Compound, Symmetry, measured, Theory, Result
monoclinic Li2SnSe3, Cc, -, Boltzmann equation in r²SCAN, "fractional contribution of intermode tunnelling to κ_ph at T = 300 K from the phonon Boltzmann equation in r2SCAN 2.82 %; ratio of κ_L in the most conductive direction to that in the least conductive at 300 K (Boltzmann transport, r²SCAN) 1.60; minimum over directions of the lattice thermal conductivity κ_l at 300 K from r2SCAN Boltzmann transport 2.52 W/m-K; average phonon linewidth-to-frequency ratio at 300 K from the Boltzmann transport equation with r2SCAN 1.78 %; κ_l,avg (300 K, phonon BTE, r2SCAN) 3.06 W/m-K"
orthorhombic Zn2TaN3, Cmc2_1, -, Boltzmann equation in r²SCAN, "fractional contribution of intermode tunnelling to κ_ph at T = 300 K from the phonon Boltzmann equation in r2SCAN 0.81 %; ratio of κ_L in the most conductive direction to that in the least conductive at 300 K (Boltzmann transport, r²SCAN) 1.17; minimum over directions of the lattice thermal conductivity κ_l at 300 K from r2SCAN Boltzmann transport 21.49 W/m-K; average phonon linewidth-to-frequency ratio at 300 K from the Boltzmann transport equation with r2SCAN 0.82 %; κ_l,avg (300 K, phonon BTE, r2SCAN) 22.86 W/m-K; direction-averaged κ_L (r2SCAN, 300 K, 20 nm grains) 5.46 W/m-K"
LiInW2O8, C2/c, -, Boltzmann equation in r²SCAN, "fractional contribution of intermode tunnelling to κ_ph at T = 300 K from the phonon Boltzmann equation in r2SCAN 10.60 %; ratio of κ_L in the most conductive direction to that in the least conductive at 300 K (Boltzmann transport, r²SCAN) 2.10; minimum over directions of the lattice thermal conductivity κ_l at 300 K from r2SCAN Boltzmann transport 2.57 W/m-K; average phonon linewidth-to-frequency ratio at 300 K from the Boltzmann transport equation with r2SCAN 2.40 %; orientationally averaged κ_lat at 300 K from r2SCAN 3.77 W/m-K"
orthorhombic CaNb2O4, Pbcm, -, Boltzmann equation in r²SCAN, "fractional contribution of intermode tunnelling to κ_ph at T = 300 K from the phonon Boltzmann equation in r2SCAN 1.36 %; ratio of κ_L in the most conductive direction to that in the least conductive at 300 K (Boltzmann transport, r²SCAN) 3.03; r2SCAN phonon thermal conductivity κ_ph in the direction of poorest heat conduction at 300 K 11.52 W/m-K; average phonon linewidth-to-frequency ratio at 300 K from the Boltzmann transport equation with r2SCAN 0.55 %; κ_l,avg (300 K, phonon BTE, r2SCAN) 26.17 W/m-K"
chalcopyrite BeSiAs2, I-42d, -, Boltzmann equation in r²SCAN, "fractional contribution of intermode tunnelling to κ_ph at T = 300 K from the phonon Boltzmann equation in r2SCAN 0.34 %; ratio of κ_L in the most conductive direction to that in the least conductive at 300 K (Boltzmann transport, r²SCAN) 1.01; minimum over directions of the lattice thermal conductivity κ_l at 300 K from r2SCAN Boltzmann transport 123.64 W/m-K; average phonon linewidth-to-frequency ratio at 300 K from the Boltzmann transport equation with r2SCAN 0.21 %; orientationally averaged κ_lat at 300 K from r2SCAN 124.0 W/m-K"
trigonal ZnHfN2, P3m1, -, Boltzmann equation in r²SCAN, "fractional contribution of intermode tunnelling to κ_ph at T = 300 K from the phonon Boltzmann equation in r2SCAN 2.48 %; ratio of κ_L in the most conductive direction to that in the least conductive at 300 K (Boltzmann transport, r²SCAN) 1.35; minimum over directions of the lattice thermal conductivity κ_l at 300 K from r2SCAN Boltzmann transport 6.99 W/m-K; average phonon linewidth-to-frequency ratio at 300 K from the Boltzmann transport equation with r2SCAN 3.32 %; κ_l,avg (300 K, phonon BTE, r2SCAN) 8.64 W/m-K"
orthorhombic SmInS3, Pmc2_1, -, Boltzmann equation in r²SCAN, "fractional contribution of intermode tunnelling to κ_ph at T = 300 K from the phonon Boltzmann equation in r2SCAN 4.60 %; ratio of κ_L in the most conductive direction to that in the least conductive at 300 K (Boltzmann transport, r²SCAN) 2.32; r2SCAN phonon thermal conductivity κ_ph in the direction of poorest heat conduction at 300 K 1.72 W/m-K; average phonon linewidth-to-frequency ratio at 300 K from the Boltzmann transport equation with r2SCAN 2.37 %; κ_l,avg (300 K, phonon BTE, r2SCAN) 2.90 W/m-K"
chalcopyrite ZnSnAs2, I-42d, "thermal conductivity = 15 W/(m K) (chalcopyrite, 300 K)", Boltzmann equation in r²SCAN+rVV10, "fractional contribution of intermode tunnelling to κ_ph at T = 300 K from the phonon Boltzmann equation in r2SCAN 1.17 %; ratio of κ_L in the most conductive direction to that in the least conductive at 300 K (Boltzmann transport, r²SCAN) 1.05; minimum over directions of the lattice thermal conductivity κ_l at 300 K from r2SCAN Boltzmann transport 17.67 W/m-K; average phonon linewidth-to-frequency ratio at 300 K from the Boltzmann transport equation with r2SCAN 1.13 %; κ_l,avg (300 K, phonon BTE, r2SCAN) 17.99 W/m-K; direction-averaged lattice thermal conductivity κ_L for 20 nm grains at 300 K from dispersion-corrected r2SCAN 3.14 W/m-K"
WFeSi, F-43m, -, Boltzmann equation in r²SCAN, "fractional contribution of intermode tunnelling to κ_ph at T = 300 K from the phonon Boltzmann equation in r2SCAN 0.18 %; ratio of κ_L in the most conductive direction to that in the least conductive at 300 K (Boltzmann transport, r²SCAN) 1.00; minimum over directions of the lattice thermal conductivity κ_l at 300 K from r2SCAN Boltzmann transport 37.99 W/m-K; average phonon linewidth-to-frequency ratio at 300 K from the Boltzmann transport equation with r2SCAN 0.31 %; κ_l,avg (300 K, phonon BTE, r2SCAN) 37.99 W/m-K"
monoclinic Cu3AsSe2S2, C2, -, Boltzmann equation in r²SCAN, fractional contribution of intermode tunnelling to κ_ph at T = 300 K from the phonon Boltzmann equation in r2SCAN 3.26 %; mean relative phonon linewidth at 300 K (r2SCAN) 3.3 %
monoclinic LiCrBr4, P2/m, -, Boltzmann equation in r²SCAN+rVV10, fractional contribution of intermode tunnelling to κ_ph at T = 300 K from the phonon Boltzmann equation in r2SCAN 3.68 %; average phonon linewidth-to-frequency ratio at 300 K from the Boltzmann transport equation with r2SCAN 4.54 %
CuPtSbS3, P212121, -, Boltzmann equation in r²SCAN, "fractional contribution of intermode tunnelling to κ_ph at T = 300 K from the phonon Boltzmann equation in r2SCAN 4.82 %; ratio of κ_L in the most conductive direction to that in the least conductive at 300 K (Boltzmann transport, r²SCAN) 1.94; minimum over directions of the lattice thermal conductivity κ_l at 300 K from r2SCAN Boltzmann transport 2.03 W/m-K; average phonon linewidth-to-frequency ratio at 300 K from the Boltzmann transport equation with r2SCAN 1.44 %; orientationally averaged κ_lat at 300 K from r2SCAN 2.74 W/m-K"
GaSiO3, P-31m, -, Boltzmann equation in r²SCAN, "fractional contribution of intermode tunnelling to κ_ph at T = 300 K from the phonon Boltzmann equation in r2SCAN 1.00 %; ratio of κ_L in the most conductive direction to that in the least conductive at 300 K (Boltzmann transport, r²SCAN) 1.66; minimum over directions of the lattice thermal conductivity κ_l at 300 K from r2SCAN Boltzmann transport 30.01 W/m-K; average phonon linewidth-to-frequency ratio at 300 K from the Boltzmann transport equation with r2SCAN 0.70 %; orientationally averaged κ_lat at 300 K from r2SCAN 43.1 W/m-K"
rhombohedral MgHfO3, R3c, -, Boltzmann equation in r²SCAN, "fractional contribution of intermode tunnelling to κ_ph at T = 300 K from the phonon Boltzmann equation in r2SCAN 2.29 %; r2SCAN anisotropy ratio (max/min) of the lattice thermal conductivity κ_L at 300 K 1.19; r2SCAN phonon thermal conductivity κ_ph in the direction of poorest heat conduction at 300 K 11.36 W/m-K; mean relative phonon linewidth at 300 K (r2SCAN) 1.3 %; κ_l,avg (300 K, phonon BTE, r2SCAN) 12.08 W/m-K"
tetragonal AgCuZnGeTe4, I-4, -, Boltzmann equation in r²SCAN, fractional contribution of intermode tunnelling to κ_ph at T = 300 K from the phonon Boltzmann equation in r2SCAN 2.35 %; average phonon linewidth-to-frequency ratio at 300 K from the Boltzmann transport equation with r2SCAN 2.06 %
monoclinic BiGa2Al(BO3)4, C2, -, Boltzmann equation in r²SCAN, "fractional contribution of intermode tunnelling to κ_ph at T = 300 K from the phonon Boltzmann equation in r2SCAN 7.54 %; ratio of κ_L in the most conductive direction to that in the least conductive at 300 K (Boltzmann transport, r²SCAN) 1.02; minimum over directions of the lattice thermal conductivity κ_l at 300 K from r2SCAN Boltzmann transport 6.20 W/m-K; average phonon linewidth-to-frequency ratio at 300 K from the Boltzmann transport equation with r2SCAN 1.47 %; orientationally averaged κ_lat at 300 K from r2SCAN 6.28 W/m-K"
cubic K2Pb2O3, I2_13, -, Boltzmann equation in r²SCAN, "fractional contribution of intermode tunnelling to κ_ph at T = 300 K from the phonon Boltzmann equation in r2SCAN 20.60 %; ratio of κ_L in the most conductive direction to that in the least conductive at 300 K (Boltzmann transport, r²SCAN) 1.00; minimum over directions of the lattice thermal conductivity κ_l at 300 K from r2SCAN Boltzmann transport 1.12 W/m-K; average phonon linewidth-to-frequency ratio at 300 K from the Boltzmann transport equation with r2SCAN 5.87 %; orientationally averaged κ_lat at 300 K from r2SCAN 1.12 W/m-K"
cubic Pb2Lu2O7, Fd-3m, -, Boltzmann equation in r²SCAN, "fractional contribution of intermode tunnelling to κ_ph at T = 300 K from the phonon Boltzmann equation in r2SCAN 20.70 %; ratio of κ_L in the most conductive direction to that in the least conductive at 300 K (Boltzmann transport, r²SCAN) 1.00; r2SCAN phonon thermal conductivity κ_ph in the direction of poorest heat conduction at 300 K 2.72 W/m-K; average phonon linewidth-to-frequency ratio at 300 K from the Boltzmann transport equation with r2SCAN 6.18 %; κ_l,avg (300 K, phonon BTE, r2SCAN) 2.72 W/m-K"
Sr3UN4, Fmm2, -, Boltzmann equation in r²SCAN, "fractional contribution of intermode tunnelling to κ_ph at T = 300 K from the phonon Boltzmann equation in r2SCAN 5.52 %; ratio of κ_L in the most conductive direction to that in the least conductive at 300 K (Boltzmann transport, r²SCAN) 1.60; minimum over directions of the lattice thermal conductivity κ_l at 300 K from r2SCAN Boltzmann transport 4.07 W/m-K; average phonon linewidth-to-frequency ratio at 300 K from the Boltzmann transport equation with r2SCAN 3.19 %; orientationally averaged κ_lat at 300 K from r2SCAN 5.17 W/m-K"
monoclinic Na3AlF6, P2_1/c, -, Boltzmann equation in r²SCAN, "fractional contribution of intermode tunnelling to κ_ph at T = 300 K from the phonon Boltzmann equation in r2SCAN 39.21 %; r2SCAN anisotropy ratio (max/min) of the lattice thermal conductivity κ_L at 300 K 1.1; r2SCAN phonon thermal conductivity κ_ph in the direction of poorest heat conduction at 300 K 1.40 W/m-K; mean relative phonon linewidth at 300 K (r2SCAN) 7.4 %; κ_l,avg (300 K, phonon BTE, r2SCAN) 1.48 W/m-K"
MgGeTeO6, P-31c, -, Boltzmann equation in r²SCAN, "fractional contribution of intermode tunnelling to κ_ph at T = 300 K from the phonon Boltzmann equation in r2SCAN 3.22 %; ratio of κ_L in the most conductive direction to that in the least conductive at 300 K (Boltzmann transport, r²SCAN) 2.31; minimum over directions of the lattice thermal conductivity κ_l at 300 K from r2SCAN Boltzmann transport 6.33 W/m-K; average phonon linewidth-to-frequency ratio at 300 K from the Boltzmann transport equation with r2SCAN 1.17 %; orientationally averaged κ_lat at 300 K from r2SCAN 11.88 W/m-K"
wolframite-type ScNbO4, -, -, Boltzmann equation in r²SCAN, "fractional contribution of intermode tunnelling to κ_ph at T = 300 K from the phonon Boltzmann equation in r2SCAN 6.00 %; ratio of κ_L in the most conductive direction to that in the least conductive at 300 K (Boltzmann transport, r²SCAN) 1.84; minimum over directions of the lattice thermal conductivity κ_l at 300 K from r2SCAN Boltzmann transport 5.70 W/m-K; average phonon linewidth-to-frequency ratio at 300 K from the Boltzmann transport equation with r2SCAN 1.90 %; κ_l,avg (300 K, phonon BTE, r2SCAN) 8.31 W/m-K; direction-averaged κ_L (r2SCAN, 300 K, 20 nm grains) 4.23 W/m-K"
tetragonal RbNdTe4, P4/nbm, -, Boltzmann equation in r²SCAN, "fractional contribution of intermode tunnelling to κ_ph at T = 300 K from the phonon Boltzmann equation in r2SCAN 9.12 %; ratio of κ_L in the most conductive direction to that in the least conductive at 300 K (Boltzmann transport, r²SCAN) 2.92; minimum over directions of the lattice thermal conductivity κ_l at 300 K from r2SCAN Boltzmann transport 0.48 W/m-K; average phonon linewidth-to-frequency ratio at 300 K from the Boltzmann transport equation with r2SCAN 2.59 %; orientationally averaged κ_lat at 300 K from r2SCAN 1.1 W/m-K"
rhombohedral Sr6YSc(BO3)6, R-3, -, Boltzmann equation in r²SCAN, "fractional contribution of intermode tunnelling to κ_ph at T = 300 K from the phonon Boltzmann equation in r2SCAN 26.19 %; ratio of κ_L in the most conductive direction to that in the least conductive at 300 K (Boltzmann transport, r²SCAN) 1.19; minimum over directions of the lattice thermal conductivity κ_l at 300 K from r2SCAN Boltzmann transport 1.54 W/m-K; average phonon linewidth-to-frequency ratio at 300 K from the Boltzmann transport equation with r2SCAN 3.17 %; orientationally averaged κ_lat at 300 K from r2SCAN 1.64 W/m-K"